First-principles data

Ag2NpO2(PO4)2 (space group #12) by r2SCAN meta-GGA → electron density of states mass 8.5 m_e, effective density of conduction states at 300 K 6.3e+20 per cm³, distance to the next conduction band of its spin 0.00 eV, distance to the conduction bottom of the other spin 1.41 eV, hole density of states mass 28 m_e, effective density of valence states at 300 K 3.8e+21 per cm³
AgMgRhF6 (space group #163) by r2SCAN meta-GGA → electron density of states mass 16 m_e, effective density of conduction states at 300 K 1.6e+21 per cm³, distance to the next conduction band 0.00 eV, hole mass 5.2 m_e, hole density of states mass 11 m_e, effective density of valence states at 300 K 8.7e+20 per cm³
Tl2Fe(CO3)2 (space group C2/m) by r2SCAN+U+rVV10 → electron density of states mass 3.5 m_e, effective density of conduction states at 300 K 1.6e+20 per cm³, distance to the next conduction band of its spin 0.16 eV, hole mass 4.7 m_e, hole density of states mass 4.3 m_e, effective density of valence states at 300 K 2.3e+20 per cm³
RbCu(SeO4)2 (space group #12) by r2SCAN meta-GGA → electron density of states mass 9.9 m_e, effective density of conduction states at 300 K 7.8e+20 per cm³, distance to the next conduction band 4.25 eV, hole mass 3.1 m_e, hole density of states mass 8.6 m_e, effective density of valence states at 300 K 6.3e+20 per cm³